Calculated properties

Within r2SCAN meta-GGA, InSc2 (space group P63/mmc) is found to have an elastic shear modulus of 43 GPa and an elastic modulus (E) of 107 GPa.
Within Boltzmann equation in r2SCAN, with Ge's mass set to 24.3, MgLa2GeO6 (space group R-3) (temperature: 300, mass of: Ge, mass: 24.3) is found to have an average lattice thermal conductivity at 300 K (BTE, r2SCAN) with the atomic mass of one element changed of 3.58 W/m·K, a phonon thermal conductivity κ_ph in the highest-κ direction at 300 K, from the Boltzmann equation with r2SCAN and a modified mass for one element of 4.16 W/m·K, a r2SCAN BTE phonon thermal conductivity κ_ph in the direction of poorest heat conduction at 300 K, with one element assigned a different mass of 3.29 W/m·K, a κ_L,max/κ_L,min at 300 K (r²SCAN, BTE, mass of one element modified) of 1.26, a r2SCAN BTE isotope-pure κ_ph at T = 300 K, averaged over directions, with one element assigned a different mass of 3.62 W/m·K and a mean fractional linewidth ⟨Γ/ω⟩ at T = 300 K from the phonon BTE (r2SCAN, one element assigned a different mass) of 2.88 %.